First-principles data

When Cu substituting for Co in Y2CoPtC [P4/mmm] (1 in 6) is calculated with HSE12, the density of states within about 0.4 eV of the Fermi level is 0.342 states/eV per atom.
We ran N12 on SrNi$_2$Ga$_2$ (100) [I4/mmm] (12.4 Å thick) and found that its calculated band gap is 0.00 eV.
We ran DFT-r2SCAN on neutral antisite Cd on the Mg sublattice in Mg$_2$Cd$_2$S$_3$Te [Cmmm] (32-site supercell) and found that its density of states within about 0.4 eV of the Fermi level is 0.074 states/eV per atom.
We ran DFT (LDA) on Cr substituting for Ge in A15 V3Ge [Pm-3n] (1 in 8) and found that its density of states within about 0.4 eV of the Fermi level is 1.199 states/eV per atom.
When the neutral Ba self-interstitial in Ba$_3$Pt$_7$Pd$_2$ [C2/m] (36-site supercell) is calculated with DFT-HSE06, the density of states within about 0.4 eV of the Fermi level is 0.368 states/eV per atom.
We ran SOGGA on neutral interstitial Se (Se_i) in orthorhombic Mo3ReS6Se2 [Pmm2, #25] (24-atom host supercell, chemical potentials taken from the elemental phases) (remark: doubtful: it includes the strain energy of another functional's geometry) and found that its formation energy is 2.02 eV.
We ran DFT (LDA) on FeSi$_2$ [Cmce] (remark: doubtful: it includes the strain energy of another functional's geometry) and found that its formation energy is -0.60 eV/atom. When FeSi2 (Cmce) is measured, the formation enthalpy is -81.6 kJ/mol (298 K).
When Br at the Cl position in SrH$_{12}$O$_6$Cl$_2$ [P321] (1 in every 4 substituted) is calculated with DFT-HSE06, the substitution energy is 0.38 eV.